DFT results

| crystal | symmetry | system | method | remark | result |
|---|---|---|---|---|---|
| (010)-oriented monoclinic YHOSe surface | P2<sub>1</sub>/m | d<sub>slab</sub> = 5.9 Å | DFT (PBEsol) | - | E<sub>vac</sub> − E<sub>CBM</sub> 2.50 eV |
| monoclinic MgIn<sub>2</sub>Se<sub>2</sub>Te<sub>2</sub> | C2 | - | r2SCAN meta-GGA | - | modulus of rigidity (Hill average) 14.49 GPa; VRH-averaged elastic modulus E 36.98 GPa; isotropic Poisson ratio (VRH) 0.276; longitudinal wave velocity of the polycrystalline aggregate 3.106 km s⁻¹; shear sound speed (polycrystalline) 1.728 km s⁻¹; elastic Debye temperature θ<sub>D</sub> 179.3 K |
| Al2SiSe | I-42d | (110) surface, 10.1 Å film | r2SCAN meta-GGA | - | surface energy γ 0.79 J/m2 |
| orthorhombic intermetallic BaIrIn<sub>4</sub> | Pmma | Hg incorporated on the In sublattice (Hg<sub>In</sub>) (next to 2 Ir), 1 out of 16 | DFT (PBEsol) | - | substitution energy E<sub>sub</sub> 0.44 eV |
| tetragonal ordered LaCr<sub>2</sub>Si<sub>0.5</sub>Ge<sub>1.5</sub>C | I4mm | - | r2SCAN meta-GGA | - | magnetic moment 0.50 Bohr magnetons per atom |
| (100)-oriented tetragonal Rb<sub>2</sub>MgCl<sub>2</sub>I<sub>2</sub> surface | I4/mmm | d<sub>slab</sub> = 12.7 Å | HSE06 hybrid DFT | - | calculated bandgap 4.15 eV |
| orthorhombic intermetallic Ti<sub>3</sub>Co<sub>5</sub> | Cmmm | W incorporated on the Ti sublattice (W<sub>Ti</sub>) (10-fold site), 1 out of 12 | r2SCAN meta-GGA | doubtful | substitution energy E<sub>sub</sub> 1.10 eV |
| (100)-oriented tetragonal ordered Sr<sub>0.8</sub>Ca<sub>0.2</sub>S surface | I4/mmm | d<sub>slab</sub> = 6.3 Å | HSE06 hybrid DFT | - | E<sub>vac</sub> − E<sub>CBM</sub> 2.15 eV |